harmonic transition-state theory on r²SCAN+rVV10//rev-vdW-DF2 run on the reaction CH3NHCCH2* → CH2CNHCH2* + H* on Co/Si-terminated CoSi(100) (remark: the same calculation in rev-vdW-DF2 missed its lab check on barriers; the slab's lower magnetic state isn't used) finished: log10 of the rate constant of the forward reaction in s⁻¹ at 200 °C = 4.1, log10 of the rate constant of the forward reaction in s⁻¹ at 300 °C = 5.5, log10 of the rate constant of the forward reaction in s⁻¹ at 400 °C = 6.6, log10(k_rev/s⁻¹) at 300 °C, per site at unit coverages = 8.0
HSE06 ΔSCF on r²SCAN+rVV10 geometries run on gaseous aniline, N atom (bonded to 2 H and C), isolated molecule finished: N 1s photoelectron peak position on a vacuum-referenced binding-energy scale calibrated with one experimental line = 405.28 eV, N 1s chemical shift referenced to the nitrogen atom bonded to 3 H in the free NH3 molecule = -0.24 eV
r²SCAN+rVV10 run on W_4 on bare β-Mo2N-type tetragonal W2N(001), lowest form found, unreacted with the surface (remark: this method missed its lab check; rests on an intact structure that is metastable against reacting with the surface; the slab's magnetism may be an artefact; the surface is metastable, as it has a lower form) finished: cluster binding energy per atom vs. separated adatoms on the surface (positive = bound) = 0.83 eV, reaction energy for cluster(N) → cluster(N−1) + isolated adatom, all adsorbed = 1.24 eV, formation energy per atom with respect to bulk metal = 1.72 eV, mean adsorption energy per atom relative to free atoms (positive = exothermic) = 6.63 eV, fragmentation energy, N → 2 + 2 atoms, both fragments adsorbed = 2.00 eV
optB88-vdW//rev-vdW-DF2 run on the reaction AlH(acac)* → Al(acac)* + H* on Ir(111), acac: acetylacetonate (remark: this method puts whole depositions too far uphill) finished: reaction energy for separately adsorbed reactants and products = 0.06 eV
CCSD(T)//PBE0-D3(BJ) run on gas-phase reaction [BH2(OMe)]2 → 2 BH2(OMe) (remark: not checked against measurements) finished: ΔH_diss at 298 K = 46.6 kJ mol⁻¹
r²SCAN run on amorphous Ga-Zn oxide (Ga:Zn = 1:5), O atom (bonded to 4 Zn; 2.84 Å from the defect) at interstitial H (charge +1; as a hydroxyl; nearest metals Zn at 2.3 Å, Zn at 2.4 Å, Zn at 2.5 Å, Zn at 2.7 Å and Zn at 3.0 Å) (remark: not checked against measurements; a learned potential made the glass; without the cell's charged background, about 0.2 eV higher per unit of positive charge; with the core hole its sign may differ) finished: O 1s binding energy shift in the initial-state approximation, relative to the O mean in the pristine film = 0.39 eV, defect-induced initial-state shift in the O 1s binding energy of the same atom = 0.04 eV
HISS run on nitrogen substituting for oxygen in amorphous indium gallium zinc oxide (In:Ga:Zn = 2:3:1), at an O site originally bonded to Ga at 1.98 Å, In at 2.14 Å, In at 2.20 Å, In at 2.28 Å (remark: a learned potential made the glass; not checked against measurements, and a related check on crystals missed; one site in one model) finished: (+/-) CTL below the CBM = 1.20 eV, (+/-) CTL above the VBM = 2.21 eV
transition-state theory on r²SCAN+rVV10 (no better than guessing on published processes) run on Mo(110) (clean) vs. a-SiO2 (4.1 OH nm⁻²), initial uptake of bis(tert-butylimido)bis(dimethylamido)molybdenum after the inhibitor aniline (100 Pa; a layer with a one-molecule gap in each cell wherever it stays), precursor at 10 Pa (remark: this method missed its lab check on sticking probabilities; first steps on ideal surfaces, not a film's selectivity; one patch of a glass that a learned potential made; the limits are for a further step that takes 1 s or no time; the slab has a lower form; this approach missed its lab check on selectivity; uptake on Mo(110) is rough; uptake on SiO2 may be too high) finished: lower limit of log_10[R_uptake(Mo(110))/R_uptake(SiO2)] at 150 °C = -2.2, lower limit of log_10[R_uptake(Mo(110))/R_uptake(SiO2)] at 250 °C = -6.3, lower limit of log_10[R_uptake(Mo(110))/R_uptake(SiO2)] at 350 °C = -9.0, upper limit of log10 of the uptake rate on Mo(110) over that on SiO2 at 150 °C = 0.0, upper limit of log10 of the uptake rate on Mo(110) over that on SiO2 at 250 °C = -1.0, upper limit of log10 of the uptake rate on Mo(110) over that on SiO2 at 350 °C = -2.4
r²SCAN run on zinc blende Zn0.67Mg0.33O doped with Sn on 2.08% of cation sites, charge-compensated by cation vacancies on 2.08% of cation sites, stress-free, one quasi-random Zn30Mg16SnO48 cell (remark: not checked against measurements) finished: a-axis lattice parameter = 4.566 Å
r²SCAN+rVV10 run on amorphous Ta2O5 with 4.7 OH per 100 Å² of surface, reaction [C6H5N]H* + MoO2Cl2 → [C6H5N]MoOCl2(OH)* at a full inhibitor layer of aniline (bound by aniline + OH* → C6H6N* + H2O; 3.9 per nm²), 1.27 nm² cell (remark: not checked against measurements; one patch of a glass that a learned potential made; the slab has a lower form) finished: transition-state energy relative to the separated reactants = 0.77 eV, transition-state energy relative to the adsorbed state = 1.31 eV, adsorbed-product state energy with respect to the isolated reactants = 0.35 eV
RPBE//rev-vdW-DF2 run on the reaction Ni(iPr-dad)2* → Ni(CH3CH(CH3)NCHCHNC(CH3)CH3)(iPr-dad)* + H* on Ni/Si-terminated NiSi(111) precovered with 13.0 Si per nm², 1.54 nm² cell, iPr-dad: 1,4-diisopropyl-1,4-diazabutadiene (remark: the search may have missed a lower arrangement of the layer; it binds differently on the clean surface; the clean surface's cell may differ in width) finished: ETS(covered) − ETS(clean), both relative to the gas phase = 0.79 eV
optB88-vdW//rev-vdW-DF2 run on the reaction C2H5* → CH3CH* + H* on Si-terminated hexagonal MoSi2(10-11) (remark: not checked against measurements) finished: reaction energy for separately adsorbed reactants and products = -0.05 eV
r²SCAN+rVV10 run on SiH2Cl2 adsorbed on hydroxylated wurtzite ZnO(10-10), with 3.0 terminal OH, 3.0 bridging OH and 3.0 H2O per nm², coverage 0.75 per nm², intact (remark: at best metastable, as a reacted form is lower in r2SCAN+rVV10) finished: net Bader charge of the adsorbate = 0.04 e, change in vacuum level on adsorption = 0.53 eV
LAK on r²SCAN+rVV10 geometries run on W-site-doped 2H-WS2 (P63/mmc) with an atomic ratio Ta/(W + Ta) of 4.17% (7.7×10²⁰ cm⁻³), bulk layered crystal, periodic array of neutral dopants, at the undoped r2SCAN+rVV10 lattice, no spin-orbit coupling (remark: the same calculation in HSE06 missed its lab check) finished: optical effective mass along c of the undoped host in the rigid-band approximation at the same hole concentration = 0.933 m₀, conductivity effective mass perpendicular to c for the undoped host with rigid bands at the same hole concentration = 0.716 m₀
PBEsol + transition-state theory with r²SCAN vibrations run on CuAl (C2/m), 0.2 at.% excess Cu, cell with β = 125° (remark: the same calculation in r2SCAN missed its lab check on diffusion in compounds; leaves out a mechanism that could be faster; a lower path may exist) finished: activation energy for net-transport (not tracer) diffusion of Al along the a axis at 300 °C = 1.70 eV, lg D of Al parallel to a at 100 °C, mass-transport diffusivity rather than tracer diffusivity, D in cm² s⁻¹ = -25.0, lg D of Al parallel to a at 300 °C, mass-transport diffusivity rather than tracer diffusivity, D in cm² s⁻¹ = -16.9, lg D of Al parallel to a at 400 °C, mass-transport diffusivity rather than tracer diffusivity, D in cm² s⁻¹ = -14.7
HSE06+D3(BJ)//r²SCAN+rVV10 run on single Ti adatom on monolayer WS2, unreacted with the surface (remark: the same calculation in r2SCAN+rVV10 missed its lab check) finished: energy released on adsorbing a free atom from vacuum (positive if exothermic) = 1.84 eV